* LiPd2Cu2 in R-3m: DFT (r2SCAN) density 9.00 g/cm³, states at Fermi level 0.25 per eV per atom
* BiAlTe in Pnma, #62: optB88-vdW density 6.14 g/cm³, energy above competing phases 12 meV/atom